{"formula": "ordered Sn0.5Ge0.5Te", "sg": "No. 166", "case": "+3.6% biaxial strain in (0001), no Poisson relaxation", "xc": "MACE-MPA-0 (machine-learned potential)", "strain energy per atom [meV per atom]": 20.87, "average of the two in-plane principal stresses (tension taken as positive) [GPa]": 2.936}